First-principles data

| Compound | Space group | System | Method | Remark | Result |
|---|---|---|---|---|---|
| V2N | P-31m | vacancy-mediated migration of aluminum, replacing vanadium, with a vanadium-site vacancy as its partner | HSE06 on r²SCAN geometries | not checked against measurements; a hybrid on so coarse a k-mesh is unreliable in a metal; activation energies built on it missed their lab check | in-plane migration barrier, (001) plane 1.07 eV |
| diffusion of the Si self-interstitial along the (110) twin boundary in MnP-type NiSi | - | - | GGA-PBEsol | not checked against measurements; the defect's lowest form includes an antisite, and might come apart; a path might leave an antisite behind; may depend on the cell's width | ΔEm ([1-10]) 1.16 eV; lowest-direction migration energy relative to bulk 0.02 eV; migration barrier in the easiest direction minus the bulk's, plus the segregation energy -0.53 eV |
| zinc blende GaAs | - | tin–vacancy pair moving on the gallium sublattice, path: the lowest for long-range travel, charge -2 | GGA-PBEsol | - | migration energy barrier 1.91 eV |
| TaN | P-6m2 | Ti migration by the vacancy mechanism, on Ta's site, paired with a vacancy of Ta | r²SCAN | not checked against measurements; a lower path may be missing; activation energies built on it missed their lab check | in-plane migration barrier, (001) plane 3.66 eV; peak energy of the highest impurity–vacancy exchange step, measured from the most strongly bound impurity–vacancy pair 2.79 eV |
| Sc adatom on the Al/Sc-terminated L1_2-Al3Sc(111) surface | - | bulk-terminated surface | GGA-PBEsol | the same calculation in r2SCAN missed its lab check on pure metals' adatoms | migration energy barrier 0.44 eV; Ea of diffusion, formation energy included, stoichiometric crystal at 300 °C 2.09 eV |
| beta-Ga2O3 | C2/m | C_{i} migration, path: the lowest for long-range travel along one line, charge +4 | HSE | not checked against measurements | migration energy barrier 1.44 eV |
| hcp Ru | - | indium–vacancy pair moving on the ruthenium sublattice, path: the lowest for long-range travel | r²SCAN | - | migration energy barrier 2.58 eV |
| TiSi2 | Fddd | Nb_{i} migration, lattice constants ordered as a < b < c | r²SCAN | not checked against measurements; a lower, disordered structure isn't counted | migration barrier Em (∥ [101]) 1.63 eV; barrier to long-range 3D migration 1.75 eV; E_sol of Nb at the highest saddle point (μ_Nb = E_bulk) 4.18 eV; true interstitial energy above the ground-state configuration on a host lattice site 0.29 eV; migration barrier for purely interstitial diffusion, without occupying a host lattice site 1.47 eV |
| TiB2 | P6/mmm | Co migration by the vacancy mechanism, on Ti's site, paired with a vacancy of Ti | PBEsol on r²SCAN geometries | not checked against measurements; activation energies built on it missed their lab check | in-plane migration barrier, (001) plane 5.19 eV; upper-bound activation energy for migration in three dimensions 8.81 eV; peak energy of the highest impurity–vacancy exchange step, measured from the most strongly bound impurity–vacancy pair 2.57 eV |
| Si-site vacancy at the Hf/Si-terminated surface of the FeB-type HfSi(001) slab | - | non-reconstructed surface, lowest-γ termination | r²SCAN | this method missed its lab check on pure metals' adatoms; uses lower magnetic states in which it wasn't relaxed; this ideal face wouldn't be stable in equilibrium | migration energy Em for motion along [010] 2.34 eV; Arrhenius activation energy for diffusion (formation + migration) in direction [010], stoichiometric material at 300 °C 3.95 eV; barrier height for migration crosswise to [010] 2.95 eV; activation energy for diffusion perpendicular to [010] (formation + migration), stoichiometric crystal at 300 °C 4.57 eV |
| Pt2Al3 | P-3m1 | platinum–aluminum divacancy | RPBE | the same calculation in r2SCAN missed its lab check on diffusion in compounds; a lower path may exist | basal-plane migration energy 1.40 eV; basal-plane diffusion activation energy Q, E_f + Em, stoichiometric composition at 300 °C 3.86 eV; migration energy Em (∥ c) 2.10 eV; Q∥c (formation plus migration), stoichiometric crystal at 300 °C 4.56 eV |
| c-Si | - | carbon–vacancy pair moving on the silicon sublattice, path: the lowest for long-range travel, charge -1 | r²SCAN | - | migration energy barrier 2.72 eV |
| Zr2Si | I4/mcm | Si on Zr's site paired with one Zr vacancy | GGA-PBEsol | the same calculation in r2SCAN missed its lab check on diffusion in compounds; its lowest form is Si vacancy plus 2 × Si on Zr's site; a lower path may exist | basal-plane migration energy 2.14 eV; basal-plane diffusion activation energy Q, E_f + Em, stoichiometric composition at 300 °C 7.80 eV; diffusion barrier within the basal plane with the lowest metastable state along the pathway as the energy zero 1.93 eV; migration energy Em (∥ c) 1.60 eV; Q∥c (formation plus migration), stoichiometric crystal at 300 °C 7.25 eV; migration barrier along the c axis relative to the lowest metastable state on the path 1.39 eV |
| HfN | Fm-3m | Na_{i} migration | PBEsol on r²SCAN geometries | not checked against measurements | barrier to long-range 3D migration 1.27 eV; E_sol of Na at the highest saddle point (μ_Na = E_bulk) 11.17 eV |
| Au | Fm-3m | palladium–vacancy pair moving on the gold sublattice, path: the lowest for long-range travel | GGA-PBEsol | - | migration energy barrier 1.09 eV |
| Al3Lu | Pm-3m | Al vacancy | GGA-PBEsol | the same calculation in r2SCAN missed its lab check on diffusion in compounds | migration energy barrier 0.90 eV; Q (formation plus migration), stoichiometric crystal at 300 °C 2.26 eV |
| W2C | P-31m | tungsten vacancy migration, matrix self-diffusion | HSE06 on r²SCAN geometries | not checked against measurements; a hybrid on so coarse a k-mesh is unreliable in a metal; activation energies built on it missed their lab check | migration barrier Em (∥ [001]) 2.82 eV |
| TaB2 | P6/mmm | Al_{i} migration | optB86b-vdW on r²SCAN geometries | not checked against measurements | in-plane migration barrier, (001) plane 3.17 eV; upper-bound activation energy for migration in three dimensions 4.12 eV; E_sol of Al at the highest saddle point (μ_Al = E_bulk) 11.10 eV; true interstitial energy above the ground-state configuration on a host lattice site 2.87 eV; migration barrier for purely interstitial diffusion, without occupying a host lattice site 0.95 eV |
| W | Im-3m | silver–vacancy pair moving on the tungsten sublattice, path: the lowest for long-range travel | RPBE | - | migration energy barrier 1.71 eV |
| Ti5Si3 | P63/mcm | vacancy-mediated migration of zinc, Ti-site substitutional–vacancy pair, vacancy also on the Ti site | PBEsol on r²SCAN geometries | not checked against measurements; activation energies built on it missed their lab check | migration barrier Em (∥ [001]) 2.57 eV; upper-bound activation energy for migration in three dimensions 2.81 eV |
| bixbyite In2O3 | Ia-3 | calcium–vacancy pair moving on the indium sublattice, path: the lowest for long-range travel, charge -4 | HSE | the pair may not be bound; not checked against measurements | migration energy barrier 2.18 eV |
| the Ni adatom on Al-terminated D513 Ni2Al3(10-11) | - | ideal cut, lowest-energy termination | RPBE | the same calculation in r2SCAN missed its lab check on pure metals' adatoms | migration energy Em for motion along [010] 0.94 eV; Arrhenius activation energy for diffusion (formation + migration) in direction [010], stoichiometric material at 300 °C 1.68 eV |
| o-HfO2 | Pca21 | S_{i} migration, path: the lowest for long-range travel along one line, charge +2 | HSE | not checked against measurements | migration energy barrier 1.16 eV |
| TiN | Fm-3m | Al_{i} migration | HSE06 on r²SCAN geometries | not checked against measurements; a hybrid on so coarse a k-mesh is unreliable in a metal | barrier to long-range 3D migration 1.75 eV |